First-principles data

formula	space group	case	theory	remark	result
CO₂ on the 2×1 Si(100) surface, each dimer half OH- and half H-terminated, with the OH ends all on one side of the row	-	not dissociated, surface concentration 0.85E14 cm-2	r²SCAN+rVV10	not checked against measurements; at best metastable, as a reacted form is lower in r2SCAN+rVV10	adsorption energy (negative if bound) -0.31 eV
Br⁺ fragment ion production via e⁻ + MnBr(CO) → Mn(CO) + Br⁺ + 2e⁻ in the gas phase	-	-	CCSD(T)//ωB97X-D3(BJ)	not checked against measurements; spin-contaminated; a ligand is only loosely held, with no true bond	thermochemical threshold energy at 0 K 14.92 eV
Ge in place of one Al atom 4.0 Å below the Al-terminated Al3Ta(110) surface	-	-	rev-vdW-DF2	-	height of Ge above the clean surface's top atoms -3.97 Å; displacement of Ge from the lattice site 0.01 Å; distance from Ge to the nearest Ta 2.64 Å; distance from Ge to the nearest Al 2.89 Å; Bader charge of Ge -0.91 e; largest displacement of a host atom 0.07 Å
Os2Al3	I4/mmm	Os vacancy	LAK + defect scattering theory	not checked against measurements; spin-orbit coupling would change it	residual resistivity in the dilute limit (averaged over directions) 32.9 μΩ cm per at.%
tetragonal (P42/nmc) ZrO2 with Yb on 18.8% of the cation sites and compensating vacancies on 4.69% of the O sites	-	stress-free, one quasi-random Zr26Yb6O61 cell	DFT-LDA	not checked against measurements; nearer to cubic than to tetragonal	shortest edge of the pseudocubic cell 5.069 Å; middle edge of the pseudocubic cell 5.070 Å; longest edge of the pseudocubic cell 5.072 Å
RuAl	Pm-3m	Cr on Al's site	PBEsol + defect scattering theory	not checked against measurements; it's magnetic in only some functionals	residual resistivity in the dilute limit 5.01 μΩ cm per at.%
gas-phase reaction SiCl3(NEt2) → SiHCl3 + EtN=CHMe	-	-	transition-state theory on PBE0-D3(BJ)	not checked against measurements	log10 of the high-pressure rate constant in s⁻¹ (200 °C) -17.4; log10 of the high-pressure rate constant in s⁻¹ (300 °C) -12.0; log10 of the high-pressure rate constant in s⁻¹ (400 °C) -8.3
the reaction SiHCH3* → CH3* + SiH* on Si-terminated hexagonal MoSi2(10-11)	-	-	RPBE//rev-vdW-DF2	not checked against measurements	reaction energy (each species adsorbed separately) -0.23 eV